Crystal, Symmetry, Case, Theory, Remark, Result
La7Ni16, Fmm2, "Co substituting for Ni (6-fold site), 1 in 32", HSE, -, DOS near E_F (about ±0.4 eV) 0.416 states/eV per atom
Li4CuNBr2, Immm, "Te substituting for Br, 1 in 10", MACE-MPA-0 (machine-learned potential), -, ΔE_sub 1.39 eV
SrGeF6, Fm-3m, -, HSE, -, mean atomic volume 18.7 A^3/atom
In6IrSSe2, P1, "Sn-on-In substitution (site 6 of 6), dopant: Sn, 5.56%", GGA-PBEsol, -, "a-axis length 6.656 angstrom; length of lattice vector b 6.724 angstrom; lattice parameter c 7.614 angstrom; ⟨d_NN⟩ (dopant site, 4-fold coordination) 2.652 angstrom; relative change in volume per atom 1.313 %"
4H-niobium diselenide, -, "Zn-on-Nb substitution (site 1 of 3), dopant: Zn, 25%", HISS, -, DOS near E_F (about ±0.4 eV) 0.541 states/eV per atom
Ni3Pd2, Pm, -, HSE, doubtful: it includes the strain energy of another functional's geometry, formation enthalpy -0.22 eV atom⁻¹
cadmium(II) oxide, -, "(10-10) surface slab, thickness ≈ 13 Å, Se substituted for the outermost O", HSEsol, -, theoretical bandgap 0.00 eV
GaInO3, Cmc21, -, r2SCAN+D3(BJ), -, absorption edge at α = 10 μm⁻¹ 3.731 eV; reflectance at 589 nm 11.88 %; n at 589 nm 2.052; extinction coefficient κ (λ = 589 nm) 0.001; n at 193 nm 2.137; extinction coefficient κ (λ = 193 nm) 0.496
AsCaPSrZn, Cmc21, "In-on-Zn substitution, 1/6 substitution", r²SCAN, -, "a-axis length 4.276 angstrom; length of lattice vector b 16.65 angstrom; lattice parameter c 6.855 angstrom; ⟨d_NN⟩ (dopant site, 4-fold coordination) 2.668 angstrom; relative change in volume per atom 1.416 %"
CN4TiW4, Amm2, "neutral N vacancy (site 4 of 4), 50-atom simulation cell", GGA-PBEsol, -, DOS near E_F (about ±0.4 eV) 0.385 states/eV per atom
tungsten trisulphide, P6/mmm, -, LAK, -, DOS near E_F (about ±0.4 eV) 0.427 states/eV per atom
In2Se6Ta3, C2, "neutral In vacancy, 33-site supercell, all Δμ = 0 relative to the elemental phases", PET-OMat-S (machine-learned potential), -, E_form -0.26 eV
CrIn2O6, I-42m, -, r²SCAN, -, absorption edge at α = 10 μm⁻¹ 2.721 eV; reflectance at 589 nm 20.66 %; n at 589 nm 2.666; extinction coefficient κ (λ = 589 nm) 0.000; n at 193 nm 2.025
lithium niobate-type magnesium metatitanate(11-20) surface, -, 7.6 Å thick film, HSE, -, E_surf 1.42 J/m^2
Ag2In4Sc, P4/mmm, "Cd-on-In substitution, 1/16 substitution", r²SCAN, -, DOS near E_F (about ±0.4 eV) 0.358 states/eV per atom
Y2Pd2In, -, "(100) film, about 8 Å thick, with Pt for the outermost Pd", GGA-PBEsol, -, DOS near E_F (about ±0.2 eV) 0.689 states/eV per atom